Simulation summary

RuRh2Pt in P4mm, (110) surface, 5.7 Å film | DFT-r2SCAN | N(E) within ~0.2 eV of EF 1.352 states/eV per atom
BaYPt2P2 in P-3m1, (11-20) surface, 10.3 Å film | WC | N(E) within ~0.2 eV of EF 0.513 states/eV per atom
(112̄0)-oriented V₂CGe MAX phase surface, film thickness 5.9 Å | DFT-PBEsol | N(E) within ~0.2 eV of EF 0.822 states/eV per atom
Sc2NbZn in P4/mmm, (110) surface, 8.7 Å film | DFT-HSE06 | N(E) within ~0.2 eV of EF 0.762 states/eV per atom